First-principles data

Within r2SCAN shifted to the HSE06 gap, triclinic CsPb₂GaF₈ (P1̄) is found to have a n(589 nm) at 20° from the a axis of 1.66, a n(589 nm) at 23° from the b axis of 1.68 and a RI at 589 nm (close to the ab-plane normal) of 1.70.